We ran r²SCAN on heavily Zn-doped 4H-SiC (P6_3mc) with 2.78% substitution on the Si sublattice (1.3×10²¹ cm⁻³) (periodic array of neutral dopants, site beside 4 C (hexagonal), at the undoped r2SCAN lattice, site symmetry 3m, no spin-orbit coupling) (remark: not checked against measurements; another form is close in energy, and other methods may prefer it; the valence band edge is ill-defined) and found that its calculated mean energy of the minority-spin in-gap impurity band above the valence band maximum is 0.44 eV, its calculated low-energy edge of the spin-minority impurity band (IB) in the forbidden gap, measured from the VB top is 0.23 eV, its calculated top of the minority-spin in-gap impurity band relative to the VBM is 0.73 eV, its fractional occupancy of the in-gap impurity band in the minority-spin channel is 5 %, its projection of the spin-down (minority) in-gap impurity band onto the Zn atom is 17 % and its degree of localisation of the minority-spin in-gap impurity band on the atoms neighbouring Zn is 40 %.
We ran r²SCAN on a titanium–strontium defect pair (TiZr–SrZr) in m-zirconium dioxide (in its lowest form at each charge) (remark: not checked against measurements) and found that its relaxation volume (charge state -2, electron reservoir at the VBM) is 12.3 Å3, its relaxation volume of the defect with charge -2, electron chemical potential at the CBM is 12.1 Å3, its biaxial strain coefficient of the formation energy ((001) plane, tensile strain positive) in charge state -2, Fermi energy at the valence-band maximum is -153 meV/% and its strain derivative of the defect formation energy under uniaxial tension along [100], charge state -2, Fermi level at the VBM is -130 meV/%.
We ran r2SCAN ΔSCF on r2SCAN+rVV10 geometries on a surface P atom (bonded to 3 In, and to Si of the adsorbate; 0.4 Å below the adsorbate-free surface's top heavy atom) beside reacted SiH2I2 (split into H2ISi (on In and P) and I (on In)) on bare InP (110) substrate (coverage 0.68 per nm²) (remark: its lab check passed, but had no case like this; other products may be lower) and found that its P 2p3/2 core-level binding energy (CLBE, from the surface's pre-adsorption vacuum level, aligned to one measured peak) is 133.96 eV, its ΔE_B(P 2p3/2) relative to the substrate line is 0.64 eV, its P 2p3/2 CLS in the initial-state approximation, relative to the substrate peak is 0.32 eV and its final-state contribution to the P 2p3/2 core-level shift relative to the substrate peak is 0.32 eV.
When an O atom (bonded to 3 In and 1 Zn; 3.35 Å from the defect) at interstitial H (charge +1; as a hydroxyl; nearest metals Zn at 2.4 Å, In at 2.6 Å, In at 2.8 Å, In at 2.9 Å and In at 3.0 Å) in In-Zn-O in the amorphous phase (In:Zn at. ratio 2:1) is calculated with HSE06 on r2SCAN geometries (remark: such values missed their lab check; a learned potential made the glass; the structure isn't a minimum in HSE06), the NQCC C_Q for ¹⁷O is 3.59 MHz.